## α-cristobalite SiO2(101) with 4.9 single silanols per nm², gain peak (mostly the O-H stretch of hydrogen-bonded OH bonded to Si; the higher in wavenumber of 2 such) in the infrared difference spectrum (after less before, reacting groups only, field normal to the surface, 20 cm-1 line width) of the step Hf-O-H* + GaMe3 → Hf-O-GaMe2* + CH4 (earlier: HfCl4 binds at O-H and loses Cl as HCl, then H2O replaces the grafted group's Cl with OH, releasing HCl (three times)), 1.6 nm² cell
r2SCAN+rVV10 results
remark: such values missed their lab check in r2SCAN+rVV10; the product may have lower forms
wave number (harmonic): 3440 1/cm